First-principles data

DFT (PBEsol) predicts that rutile MgF2 in #136 (initially in the rutile phase) has a lowest optical phonon at the zone centre (negative if imaginary) of 83.31 cm⁻¹, a mean lattice thermal conductivity at 300 K of 20.15 W/(m K), a lattice thermal conductivity across the c axis at 300 K of 16.75 W/(m K), a lattice thermal conductivity along the c axis at 300 K of 26.96 W/(m K) and a mean lattice thermal conductivity at 300 K with a single isotope of each element of 20.44 W/(m K). Experimentally, it has a thermal conductivity of 14.6 W/(m K) (Kodak Irtran 1), a thermal conductivity of 21 W/(m K) (single crystal, in the basal plane) and a thermal conductivity of 30 W/(m K) (single crystal, along c).
DFT (PBEsol) gives In3Al2As3Bi2 in #160 a bulk modulus of 49 GPa.
r²SCANh predicts that GaAuO3 in #65 has a theoretical band gap of 2.29 eV.
DFT-LDA predicts that As2OSeS in #1 (-1.6% equibiaxial strain in (010)) (remark: doubtful: it relaxed to a cell whose proportions differ from the given one's by over 8%) has a volume of 18.4 Å³/atom.
r2SCAN meta-GGA gives Na4SrAs2 in #166 a formation energy of -0.74 eV/atom.
MACE-MPA-0 (machine-learned potential) gives KSrBiI6 in P312 a formation energy of -1.28 eV/atom.
HSE06 hybrid DFT gives NbAuLi in Cmme (at 12 GPa) (remark: without LO-TO splitting) a highest zone-center phonon of 502 cm-1.
r2SCAN meta-GGA gives LaAuSi in #119 a volume of 23.5 Å³/atom.
DFT (PBEsol) predicts that Ga2CrN3 in C2/m has a density of 7.037 g/cm³, a mean distance to the nearest neighbour of 2.081 Å, a lattice constant a of 13.04 Å, a lattice constant b of 2.968 Å, a lattice constant c of 2.920 Å and a β of the conventional cell of 102.9 °.
r2SCAN meta-GGA gives Cd5HgSe4Te2 in #156 (+4.5% uniaxial strain parallel to [11-20]) an energy relative to the unstrained cell of 7.080 meV/atom and a uniaxial stress, positive in tension of 1.595 GPa.
r2SCAN meta-GGA gives YPd2ZnGa2 in #164 a volume of 17.6 Å³/atom.
r²SCAN+SOC gives VIr2Rh in #123 (-2% equibiaxial strain in (110)) a density of states within about 0.2 eV of the Fermi level of 0.477 states/eV per atom, a mean Fermi velocity of 5.204 10⁵ m/s, an energy relative to the unstrained cell of 25.30 meV/atom and a mean in-plane stress, positive in tension of -15.31 GPa.